Computed values

Q: What does harmonic transition-state theory on optB88-vdW//rev-vdW-DF2 give for the reaction Ni(CH2CHCH2)(Cp)* → Ni(Cp)* + CH2CHCH2* on Al/Ni-terminated NiAl(110) precovered with 10.7 H per nm² (0.94 nm² cell) (remark: the same calculation in rev-vdW-DF2 missed its lab check on clean surfaces' barriers; DFT didn't follow the whole path; may be too fast, as any rise to the separated fragments isn't counted)?
A: The log10 kf(200 °C) in s⁻¹ is 4.0, the log10 kf(300 °C) in s⁻¹ is 5.4, the log10 kf(400 °C) in s⁻¹ is 6.5 and the base-10 logarithm of the reaction probability per incident gas molecule at 300 °C, if not blocked by the layer is -5.9.

Q: What does harmonic transition-state theory on optB88-vdW//rev-vdW-DF2 give for the reaction BHOC(CF3)(CHC(CF3)(O))* → hfac* + BH* on Ir(100) (hfac: hexafluoroacetylacetonate) (remark: the same calculation in rev-vdW-DF2 missed its lab check on barriers)?
A: The log10 kf(200 °C) in s⁻¹ is 5.2, the log10 kf(300 °C) in s⁻¹ is 6.5, the log10 kf(400 °C) in s⁻¹ is 7.5 and the common logarithm of the rate constant of the back reaction in s⁻¹ per site, at 300 °C and unit coverages is 3.5.

Q: What does harmonic transition-state theory on RPBE//rev-vdW-DF2 give for H2O2* dissociation to 2 OH* on Mo(110) with 2.3 ethylcyclopentadienyl (EtCp) per nm² (slab area 1.75 × 10⁻¹⁴ cm² per cell) (remark: an adsorbed state may be short-lived; no saddle, as the path falls straight to the products)?
A: The log10 kf(200 °C) in s⁻¹ is 8.5, the log10 kf(300 °C) in s⁻¹ is 9.1 and the log10 kf(400 °C) in s⁻¹ is 9.5.

Task: estimate the harmonic transition-state theory on rev-vdW-DF2 result for the reaction AlClI2* → AlI2* + Cl* on Al-terminated Ni2Al3(10-11) (remark: this method missed its lab check on barriers).
Answer: log10 kf(200 °C) in s⁻¹ 8.3, log10 kf(300 °C) in s⁻¹ 9.0, log10 kf(400 °C) in s⁻¹ 9.6, common logarithm of the rate constant of the back reaction in s⁻¹ per site, at 300 °C and unit coverages 9.7 and base-10 logarithm of the reactive sticking coefficient at 300 °C 0.0